Simulation summary

MoW2O9 in P4/mmm by PET-OMAD-S (machine-learned potential) => lowest zone-center optical phonon frequency (negative if imaginary) -285.8 cm-1
Zn2PI in P-6m2 by PET-OMAD-S (machine-learned potential) => lowest zone-center optical phonon frequency (negative if imaginary) 14.63 cm-1